DFT results

Formula & Space group & System & Functional & Remark & Result \\
\hline
ordered Sr0.5Ca1.5MgSe3 & C2, no. 5 & - & GGA-PBEsol & doubtful & CBM effective mass 0.39 mₑ \\
zinc indium tin nitride (ZnIn2SnN4) & I-42m, no. 121 & - & HSE06 & - & calculated energy gap 0.8 eV \\
ordered YP0.25Sb0.75 & Cmmm, no. 65 & - & LDA & - & formation energy per atom -1.3 eV per atom \\
ordered LaYP0.5Sb0.5Bi & P2/m, no. 10 & +2.4% biaxial strain in the (100) plane & r²SCAN & - & a 7.634 Å; cell length b 4.544 Å; unit-cell parameter c 7.970 Å; theoretical density 6.585 g/cm^3; nearest-neighbor distance averaged over all atoms 3.130 Å; smallest first-neighbour distance of lanthanum 3.074 Å \\
MgLaZn intermetallic & P-62m, no. 189 & - & r²SCAN & - & elastic stiffness constant C33 79.71 GPa; elastic stiffness constant C44 32.77 GPa; ν_VRH 0.293; longitudinal sound speed in the polycrystalline material 3.847 km/s; aggregate shear-wave velocity V_S 2.083 km/s; θ_D from elastic constants 235.8 K \\
titanium tin sulfide (TiSn3S8) & P2/m, no. 10 & - & rVV10 & - & mean atomic volume 23 Å³/atom \\
Hf2GeN & P6_3/mmc, no. 194 & - & HSE06 & - & mean atomic volume 15 Å³/atom \\
CrGa2O4 & P-3m1 & - & r2SCAN+rVV10 & - & DOS near E_F (about ±0.2 eV) 0.315 states/eV per atom; spin polarization around the Fermi energy 75.66 %; highest spin moment of any atom 3.013 μ_B \\